When the reaction SiH2Cl* + H* → SiH2* + HCl(g) (elimination from an adsorbed fragment; the group's Cl leaves with the other site's H) at two neighbouring atoms of a step's edge (Si-SiH2Cl and Si-H) on stepped Si(001)-(2×1) with nonrebonded SB steps, H-terminated except at the reaction site (4.73 nm² cell) is calculated with HSE06-D3(BJ)//r2SCAN+rVV10 with a CCSD(T) cluster correction (remark: not checked against measurements; a lower path may exist; the path's product lies well above the lowest), the reverse barrier (from the adsorbed products) is 0.00 eV.
We ran r2SCAN+rVV10 on the reaction O-H* + SiH3(NiPr2) → O-SiH3* + HNiPr2 (first ligand exchange) on mixed OH- and H-terminated Ge(100)-(2×1), one of each on every dimer, OH all on one side of the dimer row (1.28 nm² cell) (remark: this method missed its lab check on barriers; a higher saddle may lie on the way; the by-product is still bonded) and found that its reverse barrier (from the adsorbed products) is 0.35 eV.
When a regular Si-Si bond near the interface of SiO2 on Si(001) (model 3) (1.6 Å into the Si from interface 1, total charge +1, reaction: Si-H-Si → Si-Si + H on a nearby anion) is calculated with HISS (remark: one path at one site in one model; the products have a lower arrangement; not checked against measurements), the reverse barrier is 1.12 eV and the reaction energy (final less initial state) is 0.60 eV.
We ran r2SCAN+rVV10 on the Ga2Al≡N• dangling-bond center near the Al₂O₃/Al₀.₂₅Ga₀.₇₅N(0001) interface (1.1 Å into the Al0.25Ga0.75N from interface 2, the N face, (000-1), of Al0.25Ga0.75N against Al2O3, total charge 0, reaction: N• + H2 → N-H + H) (remark: one path at one site in one model; a doubtful saddle; no saddle lies above both ends; not checked against measurements) and found that its reverse barrier is 0.54 eV.
When an N-Si2Ga dangling bond near the polar GaN/Si₃N₄ interfaces (1.3 Å into the amorphous Si3N4 from interface 1, the Ga face, (0001), of GaN against Si3N4, total charge 0, reaction: N-H + H′2 → N-H′ + HH′) is calculated with r²SCAN (remark: one path at one site in one model; an end point may not be fully relaxed; more than one step, with one saddle converged; the path dips below its end; not checked against measurements), the reverse barrier is 1.16 eV.
When the etch step (*O)3Sn(OH) + HF(g) → (*O)3SnF + H2O(g) (HF replacing OH; Sn in place of the reacting Si atom) on hydroxylated α-cristobalite SiO₂(101) (4.9 OH/nm², single silanols) (1.63 nm² cell) is calculated with HSE06-D3(BJ)//r2SCAN+rVV10 with a ωB97M-V cluster correction (remark: r2SCAN+rVV10 missed its lab check on barriers; a higher saddle may lie on the way; the saddle covers only a later part of the step; the saddle covers only part of the step), the reverse barrier (from the adsorbed products) is 0.10 eV.
We ran HISS on missing O atom near the interface of amorphous HfO₂ with amorphous InGaZn₄O₇ (2.7 Å into the amorphous InGaZn4O7 from interface 1, total charge +1, reaction: H in the O vacancy → the vacancy + H on a nearby anion) (remark: one path at one site in one model; not checked against measurements) and found that its reverse barrier is 1.14 eV.
We ran HSE06-D3(BJ)//r2SCAN+rVV10 on the etch step (*N)2(*NH)SiF + H2O(g) → (*N)(*NH)SiF(OH) + *NH (H2O breaking the Si-N back bond (to *N)) on β-Si3N4(0001) with 6.0 OH and 6.0 NH per nm² (1.50 nm² cell) (remark: r2SCAN+rVV10 missed its lab check on barriers; a higher saddle may lie on the way; the saddle covers only a later part of the step; the saddle covers only part of the step; the saddle may be that of another motion; the surface is metastable, as it has a lower form) and found that its reverse barrier is 0.85 eV.
We ran r2SCAN+rVV10 on an As dangling bond (backed by one Al, one Ga and one In) near the interface of Al2O3 on As-terminated In0.5Ga0.5As(001) (1.0 Å into the In0.5Ga0.5As from interface 2, the lower As-terminated (001) face of In0.5Ga0.5As against Al2O3, total charge 0, reaction: As• + H2 → As-H + H) (remark: one path at one site in one model; the released atom ends up bonded, not free; the end is hardly a minimum; not checked against measurements) and found that its reverse barrier is 0.02 eV and its reaction energy (final less initial state) is 0.76 eV.
We ran RPBE on a Si dangling bond (backed by three Si, a centre of the Pb family) near the interface of Si₄O₅N₂/Si(001) (0.9 Å into the Si from interface 1, total charge 0, reaction: Si-H + HF → Si-F + H2) (remark: one path at one site in one model; not checked against measurements) and found that its reverse barrier is 1.79 eV.
When the reaction AsH3(g) → AsH2* + H* (dissociative adsorption) at the two atoms of one dimer (bare As and bare As) on clean GaAs(001)-c(4×4)β (the dimer is the middle one of its block, 1.28 nm² cell) is calculated with r2SCAN+rVV10 (remark: this method missed its lab check on barriers; other bonds change too), the reverse barrier is 0.49 eV.
When the reaction Ge2H6(g) → GeH3* + GeH3* (dissociative adsorption; GeH3 goes to the Si atom and GeH3 to the Ge atom) at two bonded surface atoms (bare Si and bare Ge) on H-terminated Si(110) except at the reaction site (1.25 nm² cell) is calculated with r2SCAN+rVV10 (remark: this method missed its lab check on barriers; other bonds change too; the product isn't quite the equation's), the reverse barrier is 0.89 eV.
When an N dangling bond (backed by two Ga and one Al) near the interface of Si3N4 on the polar faces of Al0.25Ga0.75N (1.0 Å into the Al0.25Ga0.75N from interface 2, the N face, (000-1), of Al0.25Ga0.75N against Si3N4, total charge 0, reaction: N-H + H′2 → N-H′ + HH′) is calculated with HSE06 (remark: one path at one site in one model; an end point may not be fully relaxed; more than one step, with one saddle converged; the path dips below its end; not checked against measurements), the reverse barrier is 1.56 eV.
We ran HSE06 on missing O atom near the interface of amorphous HfO₂ with amorphous In₃GaZn₂O₈ (1.2 Å into the amorphous HfO2 from interface 2, total charge +2, reaction: H in the O vacancy + H on a nearby anion → the vacancy + H2) (remark: one path at one site in one model; an end point may not be fully relaxed; may include a change elsewhere in the stack; not checked against measurements) and found that its reverse barrier is 0.34 eV.
We ran r2SCAN+rVV10 on a near-interface Si dangling bond with three C back-bonds at SiO₂ on both polar faces of 4H-SiC, in model 3 (0.6 Å into the 4H-SiC from interface 1, the Si face, (0001), of 4H-SiC against SiO2, total charge 0, reaction: Si• + H2 → Si-H + H) (remark: one path at one site in one model; the released atom ends up bonded, not free; the same calculation in HSE06 missed its lab check) and found that its reverse barrier is 2.13 eV.
We ran RPBE//r2SCAN+rVV10 on the etch step *Mg + *OH + HCl(g) → *Mg-Cl + H2O(g) (HCl turning OH into H2O) on hydroxylated MgO(111), with 13.1 bridging OH per nm² (0.91 nm² cell) (remark: not checked against measurements; a barrierless path may exist; a higher saddle may lie on the way; the saddle covers only a later part of the step; the saddle covers only part of the step; the saddle may be that of another motion) and found that its reverse barrier (from the adsorbed products) is 0.13 eV.
When an O vacancy near the interface of amorphous Al₂O₃ on bixbyite In₂O₃(001) (1.2 Å into the amorphous Al2O3 from interface 1, total charge 0, reaction: the O vacancy + H2 → 2 H on its cations) is calculated with HISS (remark: one path at one site in one model; an end point may not be fully relaxed; more than one step, with one saddle converged; not checked against measurements), the reverse barrier is 1.39 eV.
When a Ge dangling bond with two Ge and one Si back-bond near the SiO₂/Si₀.₂₅Ge₀.₇₅(001) interface, the Si₀.₂₅Ge₀.₇₅ relaxed (0.5 Å into the Si0.25Ge0.75 from interface 2, total charge +1, reaction: Ge-H + H in a bond of the channel → bare Ge + H2) is calculated with HSE06 (remark: one path at one site in one model; this method missed its lab check), the reverse barrier is 0.77 eV.
When regular O site near the interface between amorphous InGaZnO₄ and amorphous Al₂O₃ on top of it (3.9 Å into the amorphous InGaZnO4 from interface 2, total charge +1, reaction: O-H → H on another O, sought towards the channel's middle) is calculated with HSE06 (remark: one path at one site in one model; may include a change elsewhere in the stack; the products have a lower arrangement; not checked against measurements), the reverse barrier is 0.74 eV.
When the reaction O-H* + InMe2(dmp) → O-InMe(dmp)* + CH4 (first ligand exchange; dmp = 3-dimethylaminopropyl) on hydroxylated β-Ga2O3(010), with 5.8 terminal OH and 5.8 bridging OH per nm² (1.37 nm² cell) is calculated with rev-vdW-DF2//r2SCAN+rVV10 (remark: r2SCAN+rVV10 missed its lab check on barriers; a higher saddle may lie on the way; a lower path may exist; other bonds change too), the reverse barrier (from the adsorbed products) is 1.66 eV.
When an ordinary bond between two Si atoms near the boundary between SiO₂ and Si₀.₇₅Ge₀.₂₅(001) epitaxially strained to Si (1.6 Å into the Si0.75Ge0.25 from interface 1, total charge +1, reaction: Si-H-Si → Si-Si + H on a nearby anion) is calculated with r²SCAN (remark: one path at one site in one model; the products have a lower arrangement; not checked against measurements), the reverse barrier is 0.71 eV and the reaction energy (final less initial state) is 0.71 eV.
We ran r²SCAN on a Ge dangling bond (backed by three Ge) near the interface of GeO2 on Ge(001) (0.9 Å into the Ge from interface 1, total charge +1, reaction: Ge-H + H on an anion → bare Ge + H2) (remark: one path at one site in one model; the end is hardly a minimum; a lower spin state wasn't relaxed; not checked against measurements) and found that its reverse barrier is 0.06 eV and its reaction energy (final less initial state) is 1.18 eV.
When the etch step *Ga + *NH2 + HF(g) → *Ga-F + NH3(g) (HF turning NH2 into NH3) on GaN(101̄0) passivated with a single NH₂ on every outermost Ga and a single H on every outermost N (0.99 nm² cell) is calculated with RPBE//r2SCAN+rVV10 (remark: not checked against measurements; a barrierless path may exist; a higher saddle may lie on the way; the saddle covers only a later part of the step; the saddle covers only part of the step), the reverse barrier (from the adsorbed products) is 0.99 eV.
When a Ga dangling bond back-bonded to three N atoms near the SiO₂/GaN(11̄00) interface (0.7 Å into the GaN from interface 1, total charge 0, reaction: Ga• + H2 → Ga-H + H) is calculated with RPBE (remark: one path at one site in one model; the end was held apart, and is no minimum; a doubtful saddle; no saddle lies above both ends; not checked against measurements), the reverse barrier is 0.00 eV.
We ran RPBE on missing O atom near the interface of amorphous SiO₂ with amorphous InGaZnO₄ (5.9 Å into the amorphous SiO2 from interface 2, total charge 0, reaction: Si-Si + HF → Si-F + H-Si) (remark: one path at one site in one model; may include a change elsewhere in the stack; not checked against measurements) and found that its reverse barrier is 1.62 eV.
We ran r²SCAN on an O vacancy near the interface of amorphous Al2O3 on amorphous InGa3Zn2O8 (6.7 Å into the amorphous InGa3Zn2O8 from interface 2, total charge +1, reaction: H in the O vacancy → the vacancy + H on a nearby anion) (remark: one path at one site in one model; an end point may not be fully relaxed; more than one step, with one saddle converged; the path dips below its end; the products have a lower arrangement; not checked against measurements) and found that its reverse barrier is 1.54 eV.
We ran HISS on an O vacancy near the interface of amorphous HfO2 on amorphous In2O3 (0.3 Å into the amorphous In2O3 from interface 2, total charge 0, reaction: the O vacancy + H2 → 2 H on its cations) (remark: one path at one site in one model; not checked against measurements) and found that its reverse barrier is 1.16 eV.
We ran r2SCAN+rVV10 on Si DB with Si_2O backbonding near the interface of HfO₂/SiO₂/Si(001) (0.5 Å into the Si from interface 4, the lower (001) face of Si against SiO2, total charge 0, reaction: Si-H + H′2 → Si-H′ + HH′) (remark: one path at one site in one model; the same calculation in HSE06 missed its lab check) and found that its reverse barrier is 2.30 eV.
We ran r²SCAN on an As_2O≡Ga• centre near the interface of Al₂O₃ on Ga-terminated GaAs(001) (0.5 Å into the GaAs from interface 2, the lower cation-terminated (001) face of GaAs against Al2O3, total charge 0, reaction: Ga• + H2O → Ga-OH + H) (remark: one path at one site in one model; the released atom ends up bonded, not free; the products have a lower arrangement; not checked against measurements) and found that its reverse barrier is 0.51 eV.
We ran RPBE//r2SCAN+rVV10 on the etch step *AlCl + *O + HF(g) + HF(g) → *AlCl-F + *O-H + HF(g) (HF splitting its H-F bond over AlCl and O, with a second HF as the proton's relay) on chlorinated α-Al₂O₃(0001) surface with 5.1 terminal Cl/nm² and 5.1 bridging OH/nm² (1.37 nm² cell) (remark: not checked against measurements; a higher saddle may lie on the way; the saddle covers only a later part of the step; the saddle covers only part of the step) and found that its reverse barrier (from the adsorbed products) is 0.45 eV.
We ran RPBE//r2SCAN+rVV10 on the etch step *MoOF2 + *F → MoOF3(g) (the Mo is an adatom, and takes F from the terrace) on Mo(110) + 3.6 F nm⁻² (terrace) (1.12 nm² cell) (remark: not checked against measurements; a structure isn't fully relaxed) and found that its reverse barrier (from the adsorbed products) is 0.13 eV.
When a Si dangling bond with two Ge back bonds and one Si back bond near the interface between a HfO₂/SiO₂ stack and Si₀.₇₅Ge₀.₂₅(001) strained to the Si lattice constant (0.6 Å into the Si0.75Ge0.25 from interface 4, the lower (001) face of Si0.75Ge0.25 against SiO2, total charge 0, reaction: Si-H → bare Si + H on a nearby anion) is calculated with HISS (remark: one path at one site in one model; the products have a lower arrangement; the same calculation in HSE06 missed its lab check), the reverse barrier is 0.41 eV and the reaction energy (final less initial state) is 2.08 eV.